Calculated properties

diffusion of the Ti self-interstitial along the Σ5 (210)[001] symmetric tilt grain boundary in rock-salt TiN was studied in PBEsol (remark: not checked against measurements), where its E_segr vs the same defect in bulk TiN (<0 = bound) equals -8.50 eV.